DFT results

| compound | symmetry | system | theory | bulk modulus [GPa] |
|---|---|---|---|---|
| Al1 Au1 Ge1 Se4 | I4̄ | keeping the AuAlSiSe₄ lattice | DFT-HSE06 | 44 |
| Ge3 Y1 | Cmcm | at a pressure of 2 GPa | DFT-PBEsol | 92 |